DFT results

GaN, pair made of Mn on the Ga site and Ca on the Ga site, charge 0, spin 3/2, about Cs symmetry, nucleus: Ga with 4 N at 1.94 to 1.97 Å, 3.14 Å from the atom with the most spin, mean of 2 alike / HSE06 hybrid DFT (remark: the isotropic part lacks core polarization) / gallium-69 hyperfine parameter along the principal axis of weakest coupling 12.3 MHz / ⁶⁹Ga principal hyperfine coupling constant (second largest in magnitude) 12.9 MHz / ⁶⁹Ga A-tensor eigenvalue of largest magnitude 15.0 MHz